crystal; case; functional; remark; segregation energy from the sixth atomic layer to the second atomic layer (negative if favourable) [eV]
H-covered Ge(110); neutral Se atom on Ge's site, 1.36 nm² cell; rev-vdW-DF2//r2SCAN+rVV10; "r2SCAN+rVV10 missed its lab check; includes a rearrangement of the surface"; -0.51